We ran r²SCAN on AuPb in P2_1/m and found that its electronic density of states near the Fermi level (within about 0.2 eV) is 0.414 states/eV per atom. We ran SCAN+rVV10 on SbSeI in P63mc and found that its theoretical Eg is 1.33 eV. Measurements on SbSeI (SbSI type, Pnma) find a band gap of 1.61 eV. When NbGe2 in I4/mmm is calculated with HISS+SOC, the mean atomic volume is 15.9 Å³/atom. We ran MS2 on WZnAl2 in I-4m2 (at 10 GPa) and found that its mean atomic volume is 13.6 Å³/atom. When WAlO4 in Cmmm is calculated with HSE, the electronic density of states near the Fermi level (within about 0.2 eV) is 0.056 states/eV per atom. We ran r²SCAN on Zr2CN4 in P-3m1 and found that its mean atomic volume is 12.6 Å³/atom. We ran r²SCAN on Ba2CaAl2As4 in C2/m and found that its unit-cell parameter a is 16.02 Å, its unit-cell parameter b is 4.146 Å, its c is 7.809 Å, its density is 4.548 g/cm3, its nearest-neighbor distance averaged over all atoms is 2.700 Å and its ∠(a, c) of the conventional cell is 109.8 deg. We ran PET-OMat-S (machine-learned potential) on K2NaP in F-43m and found that its mean atomic volume is 28.1 Å³/atom.